First-principles data

We ran GGA-PBE on Ga3LuO6 in Cm (remark: without LO-TO splitting) and found that its top optical phonon is 752 cm⁻¹.

We ran GGA-PBE on ordered Hf0.5Ti0.5N in Pmmn (under biaxial strain of -3% in the (001) plane) (remark: without LO-TO splitting) and found that its top optical phonon is 618 cm⁻¹.